Computed values

GaIn4P2As3 [Imm2], +1% biaxial strain in the (001) plane
functional: SevenNet-l3i5+D3(BJ) (machine-learned potential)
remark: without LO-TO splitting
top zone-centre optical mode: 332 cm⁻¹